[r2SCAN] sinoite (disilicon dinitride oxide), interstitial Co (Co_{i}) diffusion, path: the lowest for long-range travel along one line, charge +1 (remark: a rival form or path lies close; the supercell may bias an open shell's anisotropy; a doubtful electronic state; not checked against measurements): activation energy for migration under hydrostatic strain, volume change -1.5% = 0.405 eV, activation energy for migration under hydrostatic strain, volume change +1.5% = 0.232 eV, diffusion barrier at +2% equibiaxial strain in the (001) plane = 0.144 eV, activation energy for migration with uniaxial stress along [100] giving -1% strain = 0.314 eV, activation energy for migration with uniaxial stress along [100] giving +1% strain = 0.291 eV
[r2SCAN] magnesium oxide, interstitial Sn (Sn_{i}) diffusion, path: the lowest for long-range travel, charge +2 (remark: not checked against measurements): activation energy for migration under hydrostatic strain, volume change -1.5% = 1.824 eV, activation energy for migration under hydrostatic strain, volume change +1.5% = 1.669 eV, E_m at -2% biaxial (001) in-plane strain, most favourable orientation = 1.537 eV, E_m at +2% biaxial (001) in-plane strain, most favourable orientation = 1.202 eV, diffusion barrier for the most favourable orientation under uniaxial [110] loading, strain -1% = 1.755 eV, diffusion barrier for the most favourable orientation under uniaxial [110] loading, strain +1% = 1.582 eV
[r2SCAN] hafnium silicate (space group I4_1/amd), interstitial Ge (Ge_{i}) diffusion, path: the lowest for long-range travel along one line, charge +4 (remark: depends on the cell's size; a rival form or path lies close; not checked against measurements): activation energy for migration under hydrostatic strain, volume change -1.5% = 1.197 eV, activation energy for migration under hydrostatic strain, volume change +1.5% = 1.233 eV, diffusion barrier at -2% equibiaxial strain in the (001) plane = 1.213 eV, diffusion barrier at +2% equibiaxial strain in the (001) plane = 1.247 eV, diffusion barrier for the most favourable orientation under uniaxial [100] loading, strain -1% = 1.184 eV, diffusion barrier for the most favourable orientation under uniaxial [100] loading, strain +1% = 1.184 eV